Formula  Space group  Case  Functional  Remark  Result
tetragonal CrAu₃  I4/mmm, No. 139  V_{Cr}× defect, 32-atom cell  PBEsol  -  density of states within about 0.4 eV of the Fermi level 0.370 states/eV per atom; spin polarisation near the Fermi level 0.87 %; net spin moment of the cell 4.3 μB; largest spin moment on one atom 3.644 μB
WRu2  C2/c  -  optB88-vdW  -  density of states within about 0.4 eV of the Fermi level 0.819 states/eV per atom
cubic SrPd₄Ag  F4̄3m, No. 216  Ca_{Sr} defect, 1 in 4  MS1  -  density of states within about 0.4 eV of the Fermi level 0.599 states/eV per atom
triclinic Hf₂Ta₃Mo₃C₈  P1, No. 1  Mo_{Ta}× defect (site 2 of 3), 32-atom cell  PBEsol  doubtful: the cell isn't fully relaxed  density of states within about 0.4 eV of the Fermi level 0.323 states/eV per atom
LaRh6Ge4  P-6m2  -  r2SCAN  -  density of states within about 0.4 eV of the Fermi level 0.396 states/eV per atom
cubic Mg₃AuN  Pm3̄m, No. 221  Cl_{N} defect, 1 in 8  r2SCAN  doubtful  density of states within about 0.4 eV of the Fermi level 0.301 states/eV per atom
tetragonal RuNi₂Ga₃  P4/mmm, No. 123  Al_{Ni} defect, 1 in 8  r2SCAN  -  density of states within about 0.4 eV of the Fermi level 0.387 states/eV per atom
tetragonal Sc₃RuAl₂  P4/mmm, No. 123  -  WC  -  density of states within about 0.4 eV of the Fermi level 0.407 states/eV per atom
orthorhombic TiTaAl₄  Cmcm, No. 63  Ag_{Ti} defect, 1 in 6  PBEsol  -  density of states within about 0.4 eV of the Fermi level 0.436 states/eV per atom
hexagonal RuIr₃Co₃  P6₃/m, No. 176  Cu_{Ru} defect, 1 in 4  r2SCAN  -  density of states within about 0.4 eV of the Fermi level 1.014 states/eV per atom; spin polarisation near the Fermi level -3.07 %; largest spin moment on one atom 1.988 μB
monoclinic Ti₅Se₈  C2/m, No. 12  V_{Se}× defect (site 1 of 3), 26-atom cell  rev-vdW-DF2  -  density of states within about 0.4 eV of the Fermi level 0.827 states/eV per atom
PtAu15  P-6m2  -  HSEsol  -  density of states within about 0.4 eV of the Fermi level 0.248 states/eV per atom
hexagonal Sc₅Si₃  P6₃/mcm, No. 193  Sn_{Sc} defect (15-fold site), 1 in 20  LDA  -  density of states within about 0.4 eV of the Fermi level 0.680 states/eV per atom
SrCa5Ag6  P2/m  neutral Ag vacancy (next to 6 Ag, 6 Ca and 2 Sr), 24-atom cell  HSE06  -  density of states within about 0.4 eV of the Fermi level 0.592 states/eV per atom
AuZn4Ga  P4/mmm  Si substituting for Ga, 1 in 4  r²SCAN-L  -  density of states within about 0.4 eV of the Fermi level 0.254 states/eV per atom
tetragonal Ni₅InTe  P4/mmm, No. 123  -  WC  -  density of states within about 0.4 eV of the Fermi level 0.643 states/eV per atom